First-principles data

crystal  space group  system  functional  remark  result
SrCaAg  C2/m  (110) surface, 12.1 Å film  r2SCAN+D3(BJ)  -  DOS near EF (about ±0.2 eV) 0.760 states/eV per atom
Pt7Cu4  P-1  (010) facet, 9.2 Å slab  r2SCAN+SOC  -  DOS near EF (about ±0.2 eV) 0.934 states/eV per atom
Rb2MnCu2Te4  C2/m  -  r2SCAN  -  DOS near EF (about ±0.2 eV) 0.419 states/eV per atom; spin polarization near the Fermi level 36.33 %; largest single-site spin moment (m_max) 4.133 μ_B
CuAuSn  F-43m  (110) surface, 8.6 Å film  r2SCAN+SOC  doubtful  DOS near EF (about ±0.2 eV) 0.343 states/eV per atom
NiCuSb2  P-3m1  (10-10) surface, 7.0 Å film  r2SCAN  -  DOS near EF (about ±0.2 eV) 0.543 states/eV per atom
Zr3Ta2AlC2  P3m1  (11-20) facet, 4.7 Å slab  PBEsol  -  DOS near EF (about ±0.2 eV) 0.933 states/eV per atom
Fe5PtPdNi3  Amm2  (010) facet, 7.2 Å slab  r2SCAN  -  DOS near EF (about ±0.2 eV) 0.786 states/eV per atom; spin polarization near the Fermi level -67.19 %; largest single-site spin moment (m_max) 3.218 μ_B
Ag4In5  C2/m  -  LDA  -  DOS near EF (about ±0.2 eV) 0.338 states/eV per atom
TiIrAu  C2/m  (100) facet, 17.4 Å slab  PBEsol  -  DOS near EF (about ±0.2 eV) 0.801 states/eV per atom
ScZr2Au6  C2/m  (100) facet, 4.3 Å slab  HSE12s  -  DOS near EF (about ±0.2 eV) 0.580 states/eV per atom
Ni5Si  P-62m  (10-10) facet, 14.7 Å slab  PBEsol  -  DOS near EF (about ±0.2 eV) 1.550 states/eV per atom
Sc2BiTe  R-3m  (11-20) surface, 6.2 Å film  r2SCAN  -  DOS near EF (about ±0.2 eV) 0.500 states/eV per atom
Hf4ZrCo5  P4/mmm  (110) surface, 4.4 Å film  PBEsol  doubtful  DOS near EF (about ±0.2 eV) 0.791 states/eV per atom; largest single-site spin moment (m_max) 0.000 μ_B
Mg5HfAu6  C2/m  (100) facet, 13.9 Å slab  PBEsol  -  DOS near EF (about ±0.2 eV) 0.384 states/eV per atom
Ag5Cu2  R-3m  (11-20) facet, 7.0 Å slab  LDA  doubtful  DOS near EF (about ±0.2 eV) 0.334 states/eV per atom
L12 NbRu3  Pm-3m  (311) facet, 5.8 Å slab  PBEsol  -  DOS near EF (about ±0.2 eV) 1.291 states/eV per atom